crystal & case & method & remark & W 4f7/2 BE (vs. E_F, one-point calibration to experiment) [eV] & W 4f7/2 BE shift from the substrate signal [eV] & initial-state contribution to the W 4f7/2 core-level shift relative to the substrate peak [eV] & final-state component of the W 4f7/2 CLS (referenced to the substrate line) [eV] \\
\hline
W(110) (clean surface) & surface W atom (bonded to 10 W, and to N of the adsorbate; 0.1 Å above the adsorbate-free surface's top heavy atom) beside intact adsorbed NEt3, coverage 0.88 × 10¹⁴ cm⁻² & r2SCAN ΔSCF on r2SCAN+rVV10 geometries & its lab check passed, but had no case like this & 31.28 & -0.11 & 0.08 & -0.19 \\